Simulation summary

formula & functional & remark & surface reaction energy ΔE, each adsorbate in its own cell [eV] \\
\hline
CH$_{3}$OH* dissociating to CH$_{3}$* + OH* on Al/Cu-terminated η2 CuAl(001) in the b < c < a axis convention & optB88-vdW//rev-vdW-DF2 & not checked against measurements & -1.78 \\